[r2SCAN] La₅RhAg₄ (P4/mmm): unscreened Drude plasma frequency ħω_p = 3.94 eV, lowest of the three principal unscreened plasma energies = 3.57 eV, lowest-energy plasmon = 10.74 eV, percentage of solar radiation absorbed by an opaque slab = 42 %, daylight transmittance of a 10 nm film = 30 %, hyperbolic spectral bandwidth Δ(ħω) = 0.00 eV
[r2SCAN] Er₂Ni₂Ga (Immm): unscreened Drude plasma frequency ħω_p = 4.12 eV, lowest of the three principal unscreened plasma energies = 2.72 eV, lowest-energy plasmon = 14.45 eV, −ε_1/ε_2 at 633 nm = 0.08, percentage of solar radiation absorbed by an opaque slab = 40 %, daylight transmittance of a 10 nm film = 25 %
[r2SCAN] CaNiRuGa₂ (I4̄m2): unscreened Drude plasma frequency ħω_p = 2.77 eV, lowest of the three principal unscreened plasma energies = 1.27 eV, lowest-energy plasmon = 14.05 eV, −ε_1/ε_2 at 633 nm = 0.27, percentage of solar radiation absorbed by an opaque slab = 43 %, daylight transmittance of a 10 nm film = 29 %
[r2SCAN] Pt₅GeAs (P4/mmm): unscreened Drude plasma frequency ħω_p = 3.71 eV, lowest of the three principal unscreened plasma energies = 3.26 eV, lowest-energy plasmon = 15.05 eV, percentage of solar radiation absorbed by an opaque slab = 40 %, daylight transmittance of a 10 nm film = 11 %, hyperbolic spectral bandwidth Δ(ħω) = 0.00 eV
[r2SCAN] Rh₂PdCu₉ (P4/mmm): unscreened Drude plasma frequency ħω_p = 5.07 eV, lowest of the three principal unscreened plasma energies = 5.00 eV, −ε_1/ε_2 at 633 nm = 0.48, percentage of solar radiation absorbed by an opaque slab = 33 %, daylight transmittance of a 10 nm film = 25 %, hyperbolic spectral bandwidth Δ(ħω) = 0.00 eV
[r2SCAN] TiVRu₂ (Fm3̄m): unscreened Drude plasma frequency ħω_p = 3.27 eV, lowest-energy plasmon = 10.89 eV, percentage of solar radiation absorbed by an opaque slab = 39 %, daylight transmittance of a 10 nm film = 7 %, mean interband ε″ (800–2500 nm) = 41
[r2SCAN] CaHfPd₆ (P4/mmm): unscreened Drude plasma frequency ħω_p = 3.96 eV, lowest of the three principal unscreened plasma energies = 3.82 eV, lowest-energy plasmon = 9.41 eV, percentage of solar radiation absorbed by an opaque slab = 48 %, daylight transmittance of a 10 nm film = 13 %, hyperbolic spectral bandwidth Δ(ħω) = 0.00 eV
[r2SCAN] V₆SiC₃ (P2₁/m): unscreened Drude plasma frequency ħω_p = 2.64 eV, lowest of the three principal unscreened plasma energies = 2.24 eV, lowest-energy plasmon = 22.44 eV, −ε_1/ε_2 at 633 nm = 0.01, percentage of solar radiation absorbed by an opaque slab = 42 %, daylight transmittance of a 10 nm film = 21 %
[r2SCAN] ScMg₅Ag₆ (Immm): unscreened Drude plasma frequency ħω_p = 5.31 eV, lowest of the three principal unscreened plasma energies = 4.84 eV, lowest-energy plasmon = 8.70 eV, −ε_1/ε_2 at 633 nm = 1.2, percentage of solar radiation absorbed by an opaque slab = 23 %, daylight transmittance of a 10 nm film = 28 %
[r2SCAN] Zr₃Ni₂RuGa₃ (P6̄2m): unscreened Drude plasma frequency ħω_p = 2.46 eV, lowest of the three principal unscreened plasma energies = 1.67 eV, lowest-energy plasmon = 16.98 eV, percentage of solar radiation absorbed by an opaque slab = 49 %, daylight transmittance of a 10 nm film = 19 %, hyperbolic spectral bandwidth Δ(ħω) = 0.00 eV
[r2SCAN] V₄W₃Mo₄ (C2/m): unscreened Drude plasma frequency ħω_p = 5.89 eV, lowest of the three principal unscreened plasma energies = 5.18 eV, lowest-energy plasmon = 10.86 eV, −ε_1/ε_2 at 633 nm = 0.05, percentage of solar radiation absorbed by an opaque slab = 35 %, daylight transmittance of a 10 nm film = 16 %
[r2SCAN] TaNi₄Ag (F4̄3m): unscreened Drude plasma frequency ħω_p = 2.96 eV, lowest-energy plasmon = 8.78 eV, −ε_1/ε_2 at 633 nm = 0.36, percentage of solar radiation absorbed by an opaque slab = 36 %, daylight transmittance of a 10 nm film = 23 %, mean interband ε″ (800–2500 nm) = 65
[r2SCAN] Ti₃MoAl (Cmcm): unscreened Drude plasma frequency ħω_p = 2.49 eV, lowest of the three principal unscreened plasma energies = 2.26 eV, lowest-energy plasmon = 17.70 eV, −ε_1/ε_2 at 633 nm = 0.07, percentage of solar radiation absorbed by an opaque slab = 39 %, daylight transmittance of a 10 nm film = 18 %
[r2SCAN] Pd₃Ag₂Sn (Cmmm): unscreened Drude plasma frequency ħω_p = 5.68 eV, lowest of the three principal unscreened plasma energies = 4.53 eV, −ε_1/ε_2 at 633 nm = 0.41, percentage of solar radiation absorbed by an opaque slab = 34 %, daylight transmittance of a 10 nm film = 29 %, hyperbolic spectral bandwidth Δ(ħω) = 0.00 eV
[r2SCAN] Ca₂RhIr₃As₄ (P4̄m2): unscreened Drude plasma frequency ħω_p = 3.63 eV, lowest of the three principal unscreened plasma energies = 1.56 eV, lowest-energy plasmon = 19.75 eV, −ε_1/ε_2 at 633 nm = 0.33, percentage of solar radiation absorbed by an opaque slab = 45 %, daylight transmittance of a 10 nm film = 36 %
[r2SCAN] Pd₅AgP₂ (Immm): unscreened Drude plasma frequency ħω_p = 4.06 eV, lowest of the three principal unscreened plasma energies = 3.88 eV, lowest-energy plasmon = 16.42 eV, −ε_1/ε_2 at 633 nm = 0.36, percentage of solar radiation absorbed by an opaque slab = 40 %, daylight transmittance of a 10 nm film = 33 %
[r2SCAN] BaAgGa₂Al (I4̄m2): unscreened Drude plasma frequency ħω_p = 4.74 eV, lowest of the three principal unscreened plasma energies = 4.69 eV, lowest-energy plasmon = 11.66 eV, percentage of solar radiation absorbed by an opaque slab = 43 %, daylight transmittance of a 10 nm film = 21 %, hyperbolic spectral bandwidth Δ(ħω) = 0.00 eV
[r2SCAN] Mn2GaN (C2/m): unscreened Drude plasma frequency ħω_p = 3.71 eV, lowest of the three principal unscreened plasma energies = 3.06 eV, lowest-energy plasmon = 12.62 eV, −ε_1/ε_2 at 633 nm = 0.17, percentage of solar radiation absorbed by an opaque slab = 40 %, daylight transmittance of a 10 nm film = 25 %
[r2SCAN] CaNiGaSi (R3m): unscreened Drude plasma frequency ħω_p = 5.01 eV, lowest of the three principal unscreened plasma energies = 4.36 eV, lowest-energy plasmon = 14.40 eV, −ε_1/ε_2 at 633 nm = 0.22, percentage of solar radiation absorbed by an opaque slab = 45 %, daylight transmittance of a 10 nm film = 39 %
[r2SCAN] YRh₄In₃ (R3̄m): unscreened Drude plasma frequency ħω_p = 3.54 eV, lowest of the three principal unscreened plasma energies = 2.58 eV, lowest-energy plasmon = 13.27 eV, percentage of solar radiation absorbed by an opaque slab = 48 %, daylight transmittance of a 10 nm film = 28 %, hyperbolic spectral bandwidth Δ(ħω) = 0.00 eV
[r2SCAN] Y₂IrAg (P4/mmm): unscreened Drude plasma frequency ħω_p = 5.62 eV, lowest of the three principal unscreened plasma energies = 5.49 eV, lowest-energy plasmon = 11.87 eV, −ε_1/ε_2 at 633 nm = 0.37, percentage of solar radiation absorbed by an opaque slab = 40 %, daylight transmittance of a 10 nm film = 46 %
[r2SCAN] Y₃Cu₂In₉ (Immm): unscreened Drude plasma frequency ħω_p = 3.77 eV, lowest of the three principal unscreened plasma energies = 2.92 eV, lowest-energy plasmon = 12.07 eV, −ε_1/ε_2 at 633 nm = 0.20, percentage of solar radiation absorbed by an opaque slab = 36 %, daylight transmittance of a 10 nm film = 17 %
[r2SCAN] Ca₂Pd₄GeAs₃ (P4̄m2): unscreened Drude plasma frequency ħω_p = 4.42 eV, lowest of the three principal unscreened plasma energies = 4.22 eV, lowest-energy plasmon = 14.46 eV, −ε_1/ε_2 at 633 nm = 0.92, percentage of solar radiation absorbed by an opaque slab = 38 %, daylight transmittance of a 10 nm film = 49 %
[r2SCAN] VIrB₃ (Cmcm): unscreened Drude plasma frequency ħω_p = 3.70 eV, lowest of the three principal unscreened plasma energies = 2.55 eV, lowest-energy plasmon = 23.25 eV, percentage of solar radiation absorbed by an opaque slab = 44 %, daylight transmittance of a 10 nm film = 22 %, hyperbolic spectral bandwidth Δ(ħω) = 0.00 eV